BeCl$_{2}$ (beryllium chloride) (space group P3$_{1}$21, trigonal) | GW (G0W0 from PBE) | calculated bandgap energy 9.31 eV
B2 CuPd | GGA-PBEsol | lattice parameter a 2.962 Å | theoretical density 10.86 g/cm3 | average distance from each atom to its closest neighbor 2.565 Å | shortest Cu–X distance (X in the first shell) 2.565 Å | longest center-to-vertex distance in the Cu coordination polyhedron 2.565 Å [observed: a = 2.99 Å (CsCl type)]
cubic ReO3 (space group Pm-3m), at 20 GPa | GGA-PBE | lowest q = 0 optical phonon frequency ν$_{opt}$ (minus sign if imaginary) 373.0 1/cm
Mg2GeO4 (space group Fd-3m), +0.75% biaxial strain in the (001) plane | r²SCAN | harmonic average of the effective mass of holes over crystal directions 0.960 m_0